Computed values

O3 Sn1 Zn1 (#155) | DFT-LDA | electron effective mass m* 0.19 m_e
Bi-IV, -2% uniaxial deformation along [010] | PBEsol+D3(BJ) | electronic density of states near the Fermi level (within about 0.2 eV) 0.547 states/eV per atom
C6 Cl4 F8 N2 O6 (#2) | vdW-DF | calculated E$_{gap}$ 3.5 eV
GaSe (I4/mmm) | r2SCAN+D3(BJ) | formation energy per atom -0.4 eV atom⁻¹; vs expt.: GaSe (phase not stated): formation enthalpy -158.99 kJ/mol (298 K)
Fe2 Rh5 Si1 (#55) | DFT (PBEsol) | electronic density of states near the Fermi level (within about 0.4 eV) 0.937 states/eV per atom | spin polarization near E$_{F}$ -4.80 % | shear modulus (VRH average) 96.01 GPa | VRH-averaged elastic modulus E 255.0 GPa | largest local magnetic moment (spin contribution) 3.145 μB | ν (Hill average) 0.328
Nb10 Pb7 (#162) | SCAN+rVV10 | electronic density of states near the Fermi level (within about 0.4 eV) 0.591 states/eV per atom
Cl5 Cu1 K4 (#160) | MACE-MPA-0 (machine-learned potential) | formation energy per atom -1.6 eV atom⁻¹
demicheleite-(I) (BiSI) | r2SCAN+D4 | electron effective mass m* 0.36 m_e
MnBPb (P21/m) | DFT (PBEsol) | formation energy per atom 0.3 eV atom⁻¹
ordered CdSn$_{0.5}$Si$_{0.5}$As$_{2}$ (#39) | DFT (PBEsol) | average volume per atom 26 A^3/atom
ordered In$_{0.5}$Ga$_{0.5}$P$_{0.5}$As$_{0.25}$Sb$_{0.25}$ (#5) | DFT (PBEsol) | average volume per atom 25 A^3/atom
SrAg2Pb2 (P4/nmm) | DFT (PBEsol) | formation energy per atom -0.2 eV atom⁻¹
In2 Pb1 (#225) | rSCAN (remark: doubtful) | electronic density of states near the Fermi level (within about 0.2 eV) 0.264 states/eV per atom
Ag2 Ba1 Ga3 (#191) | TPSS | electronic density of states near the Fermi level (within about 0.2 eV) 0.349 states/eV per atom
Ce1 O1 Ru1 Sb1 (#129), with the lattice vectors of CeRuAsO | DFT (r2SCAN) | total magnetic moment per atom 0.2 μ_B/atom
C5H7N11O6 (P-1), at 0.5 GPa | vdW-DF-cx (remark: doubtful) | electron effective mass m* 4.46 m_e
NiGe2 (Cmce) | optB88-vdW | electronic density of states near the Fermi level (within about 0.4 eV) 0.369 states/eV per atom
BaSc2Te4O12 (P-1) | DFT (r2SCAN) | longest Sc–neighbour distance in the first coordination sphere 2.214 Å
Cd3 Se4 Sn1 (#139), (001) biaxial strain, ε = -1% | PET-MAD-S 1.6 (machine-learned potential) | E$_{strain}$ 1.779 meV/atom | average in-plane stress (tensile positive) -1.221 GPa
ordered LuSe$_{0.8}$S$_{0.2}$ (#139) | DFT (PBEsol) | average volume per atom 21 A^3/atom
Cu7 Ni2 (#71) | MACE-MPA-0 (machine-learned potential) | lowest q = 0 optical phonon frequency ν$_{opt}$ (minus sign if imaginary) 53.60 cm⁻¹
Mg6 Se1 Te5 (#12), [001]–[010] shear strain: +2.4% | r2SCAN-L | calculated min. direct gap 0.953 eV
Mo1 S6 Sr3 (#12) | hybrid DFT (HSE06) | calculated E$_{gap}$ 0.6 eV
Y2MgAl (P4/mmm) | DFT-LDA | electronic density of states near the Fermi level (within about 0.2 eV) 0.697 states/eV per atom | Fermi velocity averaged over the Fermi surface 2.840 10⁵ m/s